{"formula": "triclinic C₁₈H₄Cl₄As₄S₄", "sg": "P1̄, No. 2", "case": "under uniaxial strain of +3% in the [001] direction", "xc": "rVV10", "electron effective mass [m_e]": 1.69}
{"formula": "hexagonal RbKNaP", "sg": "P6₃mc, No. 186", "xc": "HSE06", "computed smallest direct gap [eV]": 0.882}
{"formula": "rhombohedral Bi₃S₄", "sg": "R3̄m, No. 166", "xc": "r²SCAN+D3(BJ)", "volume [Å³/atom]": 26.2}
{"formula": "monoclinic CoPt₂Ni₈", "sg": "C2/m, No. 12", "case": "ε_biax = -1% in the (010) plane", "xc": "HISS", "computed band gap [eV]": 0.00}
{"formula": "hexagonal PtAs", "sg": "P6₃/mmc, No. 194", "xc": "PET-OMat-S (machine-learned potential)", "volume [Å³/atom]": 18.3}
{"formula": "RbCO", "sg": "I4/mmm", "xc": "LDA", "volume [Å³/atom]": 16.9}
{"formula": "open-framework Si (Si24)", "xc": "GFN1-xTB (tight binding)", "electron effective mass [m_e]": 0.40, "experiment": "Si (phase not stated): electron mass = 0.19 m_e (lowest value of the anisotropic mass)"}
{"formula": "rhombohedral KClF₆", "sg": "R3̄m, No. 166", "case": "ε_biax = +0.8% in the (112̄0) plane", "xc": "HSE06", "lattice constant a [Å]": 5.450, "lattice constant c [Å]": 14.99, "density [g/cm³]": 2.453, "mean distance to the nearest neighbour [Å]": 1.933, "shortest distance from K to its first shell of neighbours [Å]": 3.068, "longest distance from K to its first shell of neighbours [Å]": 3.101}